Simulation summary

Calculations on Ca on Ga's site next to P on N's site in wurtzite GaN (P63mc) (net spin 1 μB at charge +2 and 0 μB at charge +1, in a metastable form at charge +1) with r2SCAN + one-dimensional multiphonon theory with HSE06 coupling (remark: it has rearranged away from the named sites; one charge is never the lowest (negative U); other routes probably dominate; such values missed their lab check badly, and real capture can be far faster) yield a direct multiphonon capture cross-section at 300 K (electron capture at charge +2) of 1.2e-22 cm².

With RPBE//rev-vdW-DF2, we obtain for Ru(cymene)(chd) adsorbed on Ru(0001) precovered with 5.0 O per nm² (1.59 nm² cell, chd: 1,3-cyclohexadiene, cymene: p-cymene) (remark: the same calculation in rev-vdW-DF2 missed its lab check on clean surfaces) an adsorption energy (negative if bound) of 0.54 eV and a change in adsorption energy from the clean surface (positive if weaker) of -0.50 eV.

Calculations on an O atom (bonded to 4 In; 3.18 Å from the defect) at an O vacancy holding one H (charge +1; as H on metal; the missing O was bonded to 3 In; nearest metals In at 1.9 Å, In at 2.0 Å, In at 2.1 Å, In at 3.6 Å and In at 3.7 Å) in amorphous In-Zn oxide (In:Zn = 5:1) with LAK on r2SCAN geometries (remark: such values missed their lab check; a learned potential made the glass; the sign means little, as η is near 1) yield a quadrupole coupling C_Q of ¹⁷O of -1.75 MHz.

Calculations on In-N bond breaking by HF(aq) in InN modeled as an InCl$_2$(H$_2$O)-NHIn(OH)$_2$(H$_2$O) cluster (pathway with the entering group first bound to the metal, at 1 M etchant with 3 more explicit waters) with r2SCAN-D4/SMD//B3LYP-D4 (remark: this method missed its lab check; the change with temperature is unreliable; the metal has fewer neighbors than in many solids, so may react far more easily than its film; the metal may hold too few waters; ωB97M-V's barriers on metals are below measured ones; forms with a further bridge, which can be much lower, were left out) yield a log10 of the Eyring rate per bond in s⁻¹ (80 °C, 1 mol/L of etchant) of 5.1.